Calculated properties

V2PdCuS4 (P-3m1) by HSE06 => mean density of states in a window of roughly ±0.2 eV centred on EF 0.212 states/eV per atom
Ru2Pt3 (R-3m), (0001)-plane biaxial strain: +0.8% by HSE06 => calculated Eg 0.00 eV
Y3ScC2 (R-3m) by PBEsol => elastic constant C33 101.8 GPa, elastic constant C44 12.10 GPa, maximum zone-centre phonon frequency ω_max of the modelled cell 517.9 cm-1, energy of mixing ΔE_mix (reference states: Y2C and Sc2C, both in space group R-3m) 16.28 meV atom⁻¹, Hill-averaged Poisson ratio 0.307, polycrystalline longitudinal sound velocity 4.841 km/s
YGe2TaO8 (I-4m2), with the lattice vectors of ScGe2TaO8 by HSE06+BSE => electron–hole binding energy of the lowest direct excitonic state 0.750 eV, first bright exciton energy EX 4.964 eV, index of refraction at 589 nm (excitons included) 2.124
SrCaO2 (P4/mmm) by PET-OMAD-S (machine-learned potential) => lowest Γ-point phonon frequency excluding acoustic modes (imaginary reported as negative) 116.6 cm-1
CaLu2AlO (P4/mmm) by r²SCAN => V/N 20.0 A^3/atom
LaCuGa2Al (Imm2) by BEEF-vdW => mean density of states in a window of roughly ±0.2 eV centred on EF 0.300 states/eV per atom
CsCdSbCl6 (P312) by PBEsol => lowest Γ-point phonon frequency excluding acoustic modes (imaginary reported as negative) 27.47 cm-1, ⟨ε∞⟩ 3.106, n_avg (long-wavelength limit, mean over directions) 1.762, birefringence (ne − no) -0.173